Calculated properties

Q: What does PBE+D3(BJ) give for Mo2Se8TaW (P-6m2) (-1% biaxial strain in the (11-20) plane)?
A: The volume is 19.8 Å³/atom.

Task: estimate the PET-OMat-S (machine-learned potential) result for ordered Zn0.5Cd0.5 (Fd-3m).
Answer: volume 19.5 Å³/atom